According to r2SCAN, a randomly mixed alloy of Zn₀.₉₄₃Sn₀.₀₅₇Se (#216) has a mixing enthalpy of 18.6 meV/atom, a solid-solution interaction parameter W of 0.689 eV per shared site, a ρ_calc of 5.26 g/cm3 and a relative volume deviation from Vegard's law of -0.9 %. At the r2SCAN level, PbZrO3 (Amm2) shows a theoretical Eg^dir (with SOC) of 3.09 eV. At the r²SCAN with HSE06 band edges level, Sn on In's site in AgZn2InS4 (I-42m) (in the growth that favours it most) (remark: further charges may be stable) shows a formation energy E_f of the defect with charge +1 for a Fermi level at the top of the valence band of -0.79 eV and a formation energy E_f of the defect with charge -1 for a Fermi level at the top of the valence band of 3.07 eV. At the r2SCAN level, a self-localized electron in orthorhombic YBO₂Se (#36) (remark: no self-trapped carrier was found) shows a polaron self-trapping energy of 0.00 eV.